{"compound": "antiperovskite Ca3SnO", "space_group": "Pm-3m", "system": "+1.5% biaxial strain in the (111) plane, other dimensions held", "method": "CHGNet 0.3.0 (machine-learned potential)", "strain energy per atom [meV atom⁻¹]": 4.929, "average in-plane stress (tensile positive) [GPa]": 2.215}
{"compound": "strontium dioxide", "space_group": "Cmcm", "system": "ε = +2.25% along [001], all other strain components zero", "method": "DFT-PBEsol", "strain energy per atom [meV atom⁻¹]": 4.162, "σ_uniaxial (tensile > 0) [GPa]": 3.343}
{"compound": "GaN4PZn2", "space_group": "I-4", "system": "+2% biaxial strain parallel to (001)", "method": "PBEsol+U", "strain energy per atom [meV atom⁻¹]": 6.026, "average in-plane stress (tensile positive) [GPa]": 4.778}
{"compound": "Au4Si", "space_group": "I-42m", "system": "uniaxially strained by -3% along [110]", "method": "PET-OMat-S (machine-learned potential)", "strain energy per atom [meV atom⁻¹]": 1.644, "σ_uniaxial (tensile > 0) [GPa]": -0.967}
{"compound": "9R-barium ruthenium trioxide", "system": "ε = -3.6% along [11-20], all other strain components zero", "method": "DFT-HSE06", "strain energy per atom [meV atom⁻¹]": 11.31, "σ_uniaxial (tensile > 0) [GPa]": -7.682}
{"compound": "AgCsMgS2", "space_group": "Cmme", "system": "under biaxial strain of +3% in the (010) plane, other dimensions fixed", "method": "AM05", "strain energy per atom [meV atom⁻¹]": 7.925, "average in-plane stress (tensile positive) [GPa]": 1.435}
{"compound": "Al2As2InN", "space_group": "I-4m2", "system": "+2% biaxial strain parallel to (001)", "method": "DFT-r2SCAN", "strain energy per atom [meV atom⁻¹]": 6.613, "average in-plane stress (tensile positive) [GPa]": 2.779}
{"compound": "AsGa4N3", "space_group": "P3m1", "system": "-1.5% biaxial strain parallel to (10-10)", "method": "GFN1-xTB (tight binding)", "strain energy per atom [meV atom⁻¹]": 3.252, "average in-plane stress (tensile positive) [GPa]": -2.327}